Computed values

Formula, System, Theory, Remark, Result
"WSi2 film grown by thermal ALD from sequential WO2Cl2 and SiH3CH3 exposures, in that order, on Si-terminated tetragonal-phase WSi2(112)", "doses: 10 Pa for 2 s then 100 Pa for 10 s, with 5 s purges", a mean-field microkinetic model on r2SCAN+rVV10//rev-vdW-DF2 (worse than guessing on published processes), "this model missed its lab check; some by-products' volatility is assumed; saturation is unsure, as dense layers rebuild the surface; no growth of WSi2, with solid C favoured; that may be false, as this functional puts deposition too far uphill", net Si gain per ALD cycle at a substrate temperature of 300 °C 0.00 atoms/nm²; net W gain per ALD cycle at a substrate temperature of 300 °C 0.00 atoms/nm²
"thermal ALD of TiSi2 on Si-terminated C54-TiSi2(111) from Ti(N(CH3)2)3Cp, then SiH2I2", "doses: 10 Pa for 2 s then 100 Pa for 10 s, with 5 s purges", a mean-field microkinetic model on RPBE//rev-vdW-DF2 (worse than guessing on published processes), "this model missed its lab check; the model has no sink for the precursor's carbon, so any that stays limits growth; saturation is unsure, as dense layers rebuild the surface; no growth of TiSi2; that may be false, as this functional puts deposition too far uphill; not yet steady", net Si gain per ALD cycle at a substrate temperature of 300 °C 0.0058 atoms/nm²; net Ti gain per ALD cycle at a substrate temperature of 300 °C 0.00 atoms/nm²; net Si gain per ALD cycle at a substrate temperature of 400 °C 0.011 atoms/nm²; net Ti gain per ALD cycle at a substrate temperature of 400 °C 0.00 atoms/nm²